Calculated properties

Formula & Case & Method & Remark & Result \\
\hline
low-density amorphous structure of InGaZnO4 at 5.53 grams per cubic centimetre & O atom (bonded to 1 Ga and 3 Zn at 1.87 to 2.17 Å), sample 8, generated by quenching, no defect introduced & r2SCAN with semicore states & such values missed their lab check; a learned potential made the glass & ¹⁷O NMR quadrupolar coupling parameter C_Q 4.65 MHz \\
single F_Si defect 4.4 Å beneath the Si-terminated t-MoSi2(112) surface & - & BEEF-vdW on rescaled rev-vdW-DF2 geometries & the same calculation in rev-vdW-DF2 missed its lab check on pure metals & substitution energy of F for Si (F referenced to gas-phase HF minus ½ H2, Si to solid Si) 3.55 eV \\
hydroxylated monoclinic ZrO2(-111), with 4.5 bridging OH per nm² & Hf atom (in C7H12HfNO; bonded to O, N and 5 C, and to 2 O of the surface) of the adsorbed product of the step O-Hf(C5H5)(NMe2)2* + H2O → O-Hf(C5H5)(NMe2)(OH)* + HNMe2 (earlier: HfCp(NMe2)3 binds at O-H and loses NMe2 as HNMe2), coverage 0.75 per nm² & r2SCAN+rVV10 & the product may have lower forms & hafnium–oxygen bond length 2.09 Å; hafnium–nitrogen bond length 2.18 Å; distance from Hf to its nearest bonded C neighbour 2.55 Å; length of the longest hafnium–carbon bond 2.56 Å; distance from Hf to the nearest surface O atom 1.94 Å; d_max(Hf–O_surf) 2.17 Å \\
H2F3⁻ attack on SiH(SiH3)2-H (a cluster representing silicon) with Si–H cleavage in water & explicit solvation by 3 further H2O, 1 mol dm⁻³ etchant, by an associative mechanism & PBE0-D3(BJ)/SMD//B3LYP-D4 & this method missed its lab check & Gibbs free energy of association of the separated reactants into the reactant complex at 25 °C 29.2 kJ mol⁻¹; Gibbs free energy of the first transition state (Si-F bond formation and 2 H transfers) relative to the separated reactants at 25 °C 70.9 kJ mol⁻¹; ΔG of the adduct intermediate with respect to the separate reactants at 25 °C 68.5 kJ mol⁻¹; Gibbs free energy of TS2 (Si–H cleavage and 2 H transfers) relative to the separated reactants at 25 °C 74.0 kJ mol⁻¹; relative Gibbs energy of the post-reaction complex (25 °C, separated reactants as zero) -20.9 kJ mol⁻¹ \\